{"formula": "Pt4 S1 Se4 Te3", "sg": "Pm, no. 6", "xc": "rev-vdW-DF2", "density ρ [g/cc]": 9.733, "average nearest-neighbor distance ⟨dNN⟩ [Å]": 2.582, "unit-cell parameter a [Å]": 6.445, "b-axis lattice constant [Å]": 3.782, "c lattice constant [Å]": 10.61, "lattice parameter β (conventional cell) [degrees]": 94.30}
{"formula": "N3 Nb2 Ta3 Zr1", "sg": "Cm, no. 8", "xc": "r²SCAN", "density ρ [g/cc]": 11.58, "average nearest-neighbor distance ⟨dNN⟩ [Å]": 2.155, "unit-cell parameter a [Å]": 5.344, "b-axis lattice constant [Å]": 9.273, "c lattice constant [Å]": 4.990, "lattice parameter β (conventional cell) [degrees]": 90.48}